Calculated properties

Compound, Space group, System, Theory, Remark, Surface energy γ [J/m^2]
monoclinic BiO₂, C2/c, "(1 1 0)-oriented surface, 10.7 Å thin film", r²SCAN+D3(BJ), -, 1.23
orthorhombic CaMgIn, Pnma, "(0 0 1)-oriented surface, 8.7 Å thin film", GGA-PBEsol, -, 0.84
tetragonal CaAuBi₂, I4/mmm, "(1 0 0)-oriented surface, 7.0 Å thin film", GGA-PBEsol, -, 0.61
YIn6, P4/nbm, "(100) surface, 9.8 Å film", PET-MAD-S 1.6 (machine-learned potential), -, 0.64
rhombohedral InGa₃PAs₃, R3m, "(11-20)-oriented surface, 6.1 Å thin film", r2SCAN meta-GGA, -, 0.70
tetragonal HfTa₄Si₃, I4/mcm, "(1 0 1)-oriented surface, 11.3 Å thin film", HISS, doubtful: it includes the strain energy of another functional's geometry, 2.14
Bi2O3, Pbcn, "(010) surface, 7.8 Å film", r²SCAN+D4, doubtful: it includes the strain energy of another functional's geometry, 0.38
cubic Li₂CaGe, Fm-3m, "(1 1 0)-oriented surface, 11.6 Å thin film", MACE-MPA-0 (machine-learned potential), -, 0.69